formula  system  method  remark  result
N vacancy near the SiO2/polar-GaN interfaces  5.9 Å into the GaN from interface 2, the N face, (000-1), of GaN against SiO2  HSE06  one site in one model; a metastable level; this method missed its lab check  ε(+2/+1) − E_VBM, GaN 0.40 eV
V_N + F near the Al2SiO5/GaN(0001) interface  0.8 Å into the GaN from interface 2, the N face, (000-1), of GaN against Al2SiO5  HSE06  one site in one model; a metastable level; includes a wider rearrangement of the stack; its depth differs with its charge; this method missed its lab check  ε(+1/0) − E_VBM, GaN 1.16 eV
N vacancy with added H and F near the interface of Al2O3 on GaN(0001)  1.5 Å into the GaN from interface 1, the Ga face, (0001), of GaN against Al2O3  TASK  one site in one model; its depth differs with its charge; the same calculation in HSE06 missed its lab check  ε(+3/+1) − E_VBM, GaN 1.45 eV
vacant Al site close to the coherent, pseudomorphic Al0.25Ga0.75N/GaN(0001) interface  1.6 Å into the Al0.25Ga0.75N from interface 1, the Ga face, (0001), of GaN against Al0.25Ga0.75N, at a site bonded to 4 N  r2SCAN  one site in one model; one charge is only metastable; the defect moves or rebonds away from this site; a broken-symmetry spin state; the same calculation in HSE06 missed its lab check  ε(+2/+1) − E_VBM, GaN -0.01 eV